r2SCAN-D4//ωB97X-D3(BJ) run on gas-phase reaction GaH2(hmds) + e⁻ → GaH2⁻ + hmds, hmds: bis(trimethylsilyl)amido (remark: not checked against measurements) finished: thermochemical reaction threshold ΔE(0 K) = 2.76 eV
PBE0-D3(BJ)//ωB97X-D3(BJ) run on gas-phase dissociative ionization e⁻ + SeH(NHtBu) → SeH⁺ + NHtBu + 2 e⁻ (remark: not checked against measurements) finished: thermochemical reaction threshold ΔE(0 K) = 11.98 eV
r2SCAN-D4//ωB97X-D3(BJ) run on gas-phase dissociative electron attachment e⁻ + Ti(MeCp)H3 → TiH3 + MeCp⁻ (remark: not checked against measurements) finished: thermochemical reaction threshold ΔE(0 K) = 2.45 eV
B2GP-PLYP-D3(BJ)//ωB97X-D3(BJ) run on gas-phase ion-pair formation e⁻ + NiMe2(tmeda) → NiMe2⁻ + tmeda⁺ + e⁻, tmeda: tetramethylethylenediamine (remark: not checked against measurements; spin-contaminated) finished: thermochemical reaction threshold ΔE(0 K) = 7.50 eV
r2SCAN-D4//ωB97X-D3(BJ) run on gas-phase ion-pair formation e⁻ + Ga(OH)(Me-amd)2 → Ga(OH)(Me-amd)⁺ + Me-amd⁻ + e⁻, Me-amd: N,N'-dimethylacetamidinato (remark: not checked against measurements) finished: thermochemical reaction threshold ΔE(0 K) = 7.76 eV
B2GP-PLYP-D3(BJ)//ωB97X-D3(BJ) run on gas-phase dissociative ionization e⁻ + P(SiMe3)Cl2 → PCl2⁺ + SiMe3 + 2 e⁻ (remark: not checked against measurements) finished: thermochemical reaction threshold ΔE(0 K) = 11.50 eV
CCSD(T)//ωB97X-D3(BJ) run on the gas-phase dissociative electron attachment e⁻ + AuMe3(PMe3) → AuMe3⁻ + PMe3 (remark: not checked against measurements) finished: thermochemical reaction threshold ΔE(0 K) = 0.61 eV
ωB97M-V//ωB97X-D3(BJ) run on the gas-phase dissociative electron attachment e⁻ + AsMe2(SiMe3) → AsMe(SiMe3) + CH3⁻ (remark: not checked against measurements) finished: thermochemical reaction threshold ΔE(0 K) = 2.62 eV